First-principles data

Compound	Symmetry	System	Theory	Result
AuCuInPt	I-4m2	197Au Mössbauer spectrum	r2SCAN meta-GGA	Au Mössbauer ΔEQ 1.64 mm/s; EFG Vzz (Au) 15.4 ×10²¹ V/m²; EFG asymmetry parameter η at the Au site 0.00
AuBr6Cs2Mn	I4/mmm	197Au Mössbauer spectrum	r2SCAN+rVV10	Au Mössbauer ΔEQ 0.48 mm/s; EFG Vzz (Au) 4.51 ×10²¹ V/m²; EFG asymmetry parameter η at the Au site 0.00
Ir3WY2	P63/mmc	193Ir Mössbauer spectrum	r2SCAN meta-GGA	Ir Mössbauer ΔEQ -2.29 mm/s; EFG Vzz (Ir) -14.0 ×10²¹ V/m²; EFG asymmetry parameter η at the Ir site 0.60
AuCu4La2Si3	P-4m2	197Au Mössbauer spectrum	r2SCAN meta-GGA	Au Mössbauer ΔEQ 2.77 mm/s; EFG Vzz (Au) 26.1 ×10²¹ V/m²; EFG asymmetry parameter η at the Au site 0.00
Ir2HfIn	I4/mmm	193Ir Mössbauer spectrum	r2SCAN meta-GGA	Ir Mössbauer ΔEQ 1.21 mm/s; EFG Vzz (Ir) 7.83 ×10²¹ V/m²; EFG asymmetry parameter η at the Ir site 0.00
Ga2IrSc5	I4/mcm	193Ir Mössbauer spectrum	r2SCAN meta-GGA	Ir Mössbauer ΔEQ -1.16 mm/s; EFG Vzz (Ir) -7.52 ×10²¹ V/m²; EFG asymmetry parameter η at the Ir site 0.00
RbAuPuTe3	Cmcm	197Au Mössbauer spectrum	r2SCAN+rVV10	Au Mössbauer ΔEQ -0.55 mm/s; EFG Vzz (Au) -5.16 ×10²¹ V/m²; EFG asymmetry parameter η at the Au site 0.26
Cs3AuO (caesium auride oxide)	P63/mmc	197Au Mössbauer spectrum	r2SCAN+rVV10	Au Mössbauer ΔEQ -0.29 mm/s; EFG Vzz (Au) -2.75 ×10²¹ V/m²; EFG asymmetry parameter η at the Au site 0.00